Computed values

Compound  Symmetry  Method  Formation energy [eV atom⁻¹]
GaAgLi₄As₂Se  Cccm  DFT-HSE06  -0.8
Hf₃ScPb₂N₃  Pmm2  DFT-r2SCAN  -1.3
In₅As₃Te₂  P3m1  r2SCAN+rVV10  -0.3
CoTh  I4₁/amd  r2SCAN+rVV10  -0.2
SrPdO3  Pbca  DFT-r2SCAN  -1.6
AlGaK₂Se₄  I4̄2m  DFT-HSE06  -1.2
TaHfLaSrO₇  Imma  DFT-r2SCAN  -3.6
Sn₁₉In₂Sr₁₉O₄₀  C2  HSE06+D3  -2.0
PdCa₄Se₃  R3̄m  r2SCAN+rVV10  -1.8
TiHfGa₄Ba₈Te₂O₂₄  R3̄m  DFT-r2SCAN  -2.7
Ba₁₇Ti₁₄O₄₆  Immm  r2SCAN+U+rVV10  -3.3
Al₆Mg₂CaO₁₂  P6̄  DFT-HSE06  -3.0